Formula	Symmetry	Case	Functional	Remark	Total mass-weighted distortion ΔQ (0/-1) [amu^½ Å]	ΔR_max between charge states 0 and -1 [Å]
monoclinic HfO₂	P2₁/c, #14	Zr replacing Hf paired with the H interstitial, N↑ − N↓ equivalent to 1 μB at q = 0 and 0 μB at q = -1, higher-lying local minimum at q = 0	HSE06	one charge is never the lowest (negative U)	3.16	0.56